crystal; space group; case; functional; remark; result
tetragonal Ni2CuAl3; P4mm; uniaxial strain ∥ [001]: +2.4%, transverse dimensions constant; PBEsol; -; "mean distance to the closest neighbouring atom 2.463 Å; shortest Ni–neighbor distance in the first coordination shell 2.396 Å; d_max from Ni to its first coordination shell 3.022 Å"
trigonal ordered InAs0.5Sb0.5; P3m1; (0001) biaxial strain, ε∥ = +3%, ε⊥ = 0; PBE; -; "mean distance to the closest neighbouring atom 2.780 Å; shortest In–neighbor distance in the first coordination shell 2.717 Å; d_max from In to its first coordination shell 2.913 Å"
trigonal VSeTe; P3m1; constrained to the NbSeTe lattice; PBE+D3(BJ); -; "mean distance to the closest neighbouring atom 2.596 Å; average of the 6 shortest interatomic distances from the V site 2.614 Å"
orthorhombic ordered Ge0.5Si0.5O2; Cmmm; +1.5% [010]/[100] shear strain; PBE; -; "mean distance to the closest neighbouring atom 1.824 Å; shortest Si–neighbor distance in the first coordination shell 1.809 Å; d_max from Si to its first coordination shell 1.821 Å"
ordered Ge0.5Sn0.5Se2; -; sheet; PBEsol; -; "mean distance to the closest neighbouring atom 2.593 Å; separation of the outermost nuclei along the surface normal 3.126 Å; unit-cell parameter a 3.690 Å; b lattice parameter 6.404 Å; average of the 6 shortest interatomic distances from the Ge site 2.581 Å"
orthorhombic Be3ZnO4; Amm2; +3.6% [001]/[010] shear strain; PBEsol; -; "mean distance to the closest neighbouring atom 1.659 Å; shortest O–neighbor distance in the first coordination shell 1.587 Å; d_max from O to its first coordination shell 1.951 Å"
trigonal GaAlAsSb; P3m1; constrained to the GaAlPSb lattice; PBE; -; "mean distance to the closest neighbouring atom 2.494 Å; average of the 4 shortest interatomic distances from the As site 2.480 Å"
monoclinic Ga2Sb2PAs3; Cm; constrained to the Ga2Al2PAs3 lattice; PBEsol; -; "mean distance to the closest neighbouring atom 2.548 Å; average of the 4 shortest interatomic distances from the Sb site 2.759 Å"
VCrCl6; -; sheet, uniaxially strained in-plane by +0.5%, normal to a shortest lattice vector; PBEsol; doubtful: the cells may differ in a second way, such as a distortion that only some of them made, so their differences needn't come from the stated change; "mean distance to the closest neighbouring atom 2.327 Å; separation of the outermost nuclei along the surface normal 2.693 Å; shortest Cl–neighbor distance in the first coordination shell 2.323 Å; d_max from Cl to its first coordination shell 2.366 Å; in-plane transverse strain 0.216 %"
half-Heusler ZrCoSb; F-43m; constrained to the ZrCoBi lattice; PBEsol; -; "mean distance to the closest neighbouring atom 2.659 Å; average of the 4 shortest interatomic distances from the Sb site 2.659 Å"
AlCoP2S6; -; sheet; PBEsol; -; "mean distance to the closest neighbouring atom 2.127 Å; separation of the outermost nuclei along the surface normal 3.016 Å; unit-cell parameter a 5.784 Å; average of the 6 shortest interatomic distances from the Co site 2.406 Å"
tetragonal Rb2Sn2O5; P4/mmm; uniaxial strain ∥ [100]: +2.4%, transverse dimensions constant; PBE; -; "mean distance to the closest neighbouring atom 2.253 Å; shortest Sn–neighbor distance in the first coordination shell 2.025 Å; d_max from Sn to its first coordination shell 2.097 Å"
monoclinic ordered Ta1.6Nb0.4B; C2/m; constrained to the Ta8Nb2C5 lattice; PBEsol; -; "mean distance to the closest neighbouring atom 2.209 Å; average of the 6 shortest interatomic distances from the B site 2.213 Å"
rhombohedral ordered GaP0.8As0.2; R3m; +4.5% [0001]/[1-100] shear strain; PBE; -; "mean distance to the closest neighbouring atom 2.389 Å; shortest P–neighbor distance in the first coordination shell 2.381 Å; d_max from P to its first coordination shell 2.415 Å"
Ba2SnGeTe4; -; sheet; LDA; -; "mean distance to the closest neighbouring atom 3.012 Å; separation of the outermost nuclei along the surface normal 9.872 Å; unit-cell parameter a 4.493 Å; b lattice parameter 4.848 Å; average distance from the Te site to the atoms in its nearest-neighbour shell 3.207 Å"
SnC; R3m; +1.5% biaxial strain in the (0001) plane, other dimensions held; PBE; -; "mean distance to the closest neighbouring atom 2.216 Å; shortest C–neighbor distance in the first coordination shell 2.213 Å; d_max from C to its first coordination shell 2.228 Å"